Computed values

Compound & Symmetry & System & Method & Result \\
\hline
NiPdPtFe & Pmmm & -2% uniaxial strain along [001] & PBEsol & density of states within about 0.2 eV of the Fermi level 0.833 states/eV per atom; mean Fermi velocity 3.014 10⁵ m/s; spin polarisation near the Fermi level -56.45 %; largest spin moment on one atom 3.271 μB \\
ZrHfN$_{2}$ & P4/mmm & - & PBE & density of states within about 0.2 eV of the Fermi level 0.320 states/eV per atom; mean Fermi velocity 9.806 10⁵ m/s; shear modulus (Hill average) 153.4 GPa; Young's modulus (Hill average) 384.6 GPa; elastic constant C11 456.5 GPa; elastic constant C12 206.5 GPa \\